DFT results

| crystal | method | remark | energy of reaction with all species adsorbed separately [eV] |
|---|---|---|---|
| the reaction CHCCCHCC* → CCCHCC* + CH* on Ru(10-11) | r2SCAN+rVV10//rev-vdW-DF2 | not checked against measurements | -0.69 |